First-principles data

| Formula | Space group | Case | Method | Remark | Result |
|---|---|---|---|---|---|
| Nb2Ru3Co3 | P-4m2 | - | PET-OMat-S (machine-learned potential) | - | average volume per atom 13.6 Å3/atom |
| Sn2Ge3Pb3 | P3m1 | - | DFT (PBE) | - | average volume per atom 34.0 Å3/atom |
| SiGe | P3m1 | +1% isotropic strain within the (0001) plane | HSE06 hybrid DFT | - | calculated direct band gap 0.984 eV |
| FePtNi$_6$ | Fm$\bar{3}$m | ε$_{biax}$ = +2% in the (111) plane, all other strains zero | EAM (force field) | - | ΔE vs. the undeformed cell 11.97 meV/atom; direction-averaged in-plane stress σ$_{ip}$ (positive for tension) 8.127 GPa |
| Sn$_2$GeTe$_3$ | P$\bar{3}$m1 | - | DFT (PBEsol) | - | average volume per atom 29.9 Å3/atom |
| In$_2$NbSbO$_8$ | Cm | - | r2SCAN meta-GGA | - | lowest zone-center optical phonon frequency (negative if imaginary) 58.04 1/cm; mean clamped-ion dielectric constant 3.995; directionally averaged long-wavelength refractive index 1.999 |
| Al$_4$Se$_3$S | P3m1 | - | rSCAN | doubtful: it includes the strain energy of another functional's geometry | E$_{form}$ -0.89 eV/atom |
| AlBN$_2$ | P$\bar{6}$m2 | - | TPSS | - | calculated direct band gap 3.175 eV |